Computed values

[HISS] Ga interstitial near the amorphous HfO₂/amorphous In₃GaZn₂O₈ interface, 2.6 Å into the amorphous In3GaZn2O8 from interface 2, bonded to 4 O at charge +3 (remark: one site in one model; shallow levels aren't counted; includes a wider rearrangement of the stack): charge state stable throughout the band gap of amorphous In₃GaZn₂O₈ = 3 e
[HSE] Al_In point defect close to the interface of amorphous Al₂O₃ on amorphous In₃GaZn₂O₈, interface 1, depth 3.1 Å into a-In₃GaZn₂O₈, 4 oxygen neighbors (remark: one site in one model; shallow levels aren't counted; includes a wider rearrangement of the stack): charge state stable throughout the band gap of amorphous In₃GaZn₂O₈ = 0.00 e